Compound; Space group; Functional; Volume [Å³/atom]
Ga3AlPSb3; Cm; WC; 27
Al4C2Ge; R3m; rev-vdW-DF2; 15